Simulation summary

Q: What does DFT (PBEsol) give for ordered Ga₀.₂Al₀.₈P (space group #119)?
A: The lowest optical phonon at the zone centre (negative if imaginary) is 85.35 cm⁻¹, the mean electronic relative permittivity is 8.749 and the long-wavelength refractive index (mean over directions) is 2.958.

Task: estimate the r2SCAN+rVV10 result for CH₃BrClF (space group #62) (remark: doubtful).
Answer: mean electron effective mass 2.30 m_e

Task: estimate the HSE06 hybrid DFT result for Ag₅PdAl (space group #1).
Answer: theoretical band gap 0.00 eV

Q: What does DD-r2SCANH give for C₁₄H₁₂O₈S₄ (space group #2) (at a pressure of 1.5 GPa)?
A: The theoretical band gap is 2.39 eV.

Task: estimate the r2SCAN meta-GGA result for PbCu₃O₄ (space group #7).
Answer: density of states within about 0.4 eV of the Fermi level 0.473 states/eV per atom, spin polarisation near the Fermi level -37.04 % and largest spin moment on one atom 0.438 μB

Q: What does r2SCAN+rVV10 give for TiSn2PtTe8 (space group Cm)?
A: The formation energy is -0.37 eV/atom.

Q: What does PBEsol+D3(BJ) give for chalcopyrite CuAlS₂ (+4.5% [100]/[001] shear strain)?
A: The hole mass (harmonic mean over directions) is 0.747 m_e.
In the lab, unstrained CuAlS2 (I-42d) shows a hole mass of 1.1 m_e (single crystal, heavy holes, topmost valence band V1, from exciton translation mass 1.0-1.3, exciton reflectivity analysis).

Task: estimate the HSE06 hybrid DFT result for BaBiSbB₂O₇ (space group #146).
Answer: formation energy -2.14 eV/atom

Task: estimate the DFT (PBEsol) result for Pb₃Hg₃S₂Se₄ (space group #164).
Answer: density 9.027 g/cm³, mean distance to the nearest neighbour 2.888 Å, lattice constant a 4.131 Å, lattice constant c 19.96 Å and mean distance from the Hg site to its 6 nearest neighbours 2.866 Å

Q: What does r2SCAN meta-GGA give for Hf₂Co₂Zn (space group #127)?
A: The volume is 15.3 Å³/atom.

Task: estimate the GAM result for Sb₂STe₂ (space group #166) (remark: doubtful: the gap is so narrow that the bands may be inverted).
Answer: hole mass (harmonic mean over directions) 0.118 m_e

Q: What does mBEEF give for Sc2InTe (space group R3m)?
A: The theoretical band gap is 0.00 eV.